First-principles data

We ran PBEsol+D3 on H in Pa-3 (at 1 GPa) and found that its lowest optical phonon at the zone centre (negative if imaginary) is 176.8 cm⁻¹.
When Cr2N in P6_3/mmc is calculated with PBEsol, the lowest optical phonon at the zone centre (negative if imaginary) is 50.86 cm⁻¹.
When YRuP in P-62m is calculated with PET-OMat-S (machine-learned potential), the lowest optical phonon at the zone centre (negative if imaginary) is 118.0 cm⁻¹.
We ran HSE06 on RbTlSn2Cl6 in R3 and found that its lowest optical phonon at the zone centre (negative if imaginary) is 34.48 cm⁻¹.
When Na3ZnF6 in R3 (on the lattice of Na3HgF6) is calculated with SevenNet-l3i5 (machine-learned potential), the lowest optical phonon at the zone centre (negative if imaginary) is 96.03 cm⁻¹.
When B5N4Sb in Imm2 (on the lattice of B5N4As) is calculated with r²SCAN, the lowest optical phonon at the zone centre (negative if imaginary) is 173.7 cm⁻¹.
We ran r²SCAN on Si2CGe in P3m1 and found that its lowest optical phonon at the zone centre (negative if imaginary) is 60.73 cm⁻¹.
We ran r²SCAN on Mg2Hg2Zn3Te7 in R3m and found that its lowest optical phonon at the zone centre (negative if imaginary) is 14.80 cm⁻¹.
When Sr2Fe2OS2Cl2 in I4/mmm (+2% uniaxial strain along [001], other dimensions held) is calculated with r²SCAN, the lowest optical phonon at the zone centre (negative if imaginary) is 57.32 cm⁻¹.
We ran HSE06+D3 on CBrN in Pmmn (at 4 GPa) and found that its lowest optical phonon at the zone centre (negative if imaginary) is 74.44 cm⁻¹.
When ScBiS3 in R3c (+1.6% uniaxial strain along [1-100]) is calculated with PET-OMAD-S (machine-learned potential), the lowest optical phonon at the zone centre (negative if imaginary) is 55.40 cm⁻¹.
We ran PET-MAD-S 1.6 (machine-learned potential) on Ba4H4At3I in I4mm and found that its lowest optical phonon at the zone centre (negative if imaginary) is 42.33 cm⁻¹.